DFT results

Br1 Cl5 Cs2 Ru1 [I4mm, No. 107], neutral Br monovacancy, 36 atoms/cell
functional: WC
density of states within about 0.4 eV of the Fermi level: 0.489 states/eV per atom
spin polarisation near the Fermi level: -85.04 %
net spin moment of the cell: 6.994 μB
largest spin moment on one atom: 1.320 μB

Al1 In2 La6 [P-62m, No. 189]
functional: mBEEF
remark: doubtful: it includes the strain energy of another functional's geometry
formation energy: -0.40 eV per atom

Cd2 P4 Si1 Sn1 (100) [I-4, No. 82], 5.8-Å-thick slab
functional: DFT-LDA
ionization energy: 4.98 eV

MoGeO4 [I41md]
functional: r2SCAN meta-GGA
density of states within about 0.4 eV of the Fermi level: 0.149 states/eV per atom
spin polarisation near the Fermi level: 95.61 %
largest spin moment on one atom: 1.274 μB

In1 Mg2 Ni3 (10-10) [P63/mmc, No. 194], 8.8-Å-thick slab
functional: HSE12s
density of states within about 0.2 eV of the Fermi level: 0.383 states/eV per atom

Au3 Ga2 Y1 (110) [C2/m, No. 12], 8.5-Å-thick slab
functional: HSE06 hybrid DFT
work function: 3.94 eV

Br4 Cs2 I2 Tc1 [I4/mmm, No. 139]
functional: PET-OMAD-S (machine-learned potential)
elastic constant C44: 10.49 GPa
Poisson's ratio (Hill average): 0.301
longitudinal speed of sound in a polycrystal: 2.087 km/s
transverse speed of sound in a polycrystal: 1.113 km/s
elastic Debye temperature: 114.5 K

Cu2 O3 Sr1 [Cmmm, No. 65], substitutional Ca on the Cu site, on 1 of 12 sublattice sites
functional: HSE06 hybrid DFT
substitution energy: -3.76 eV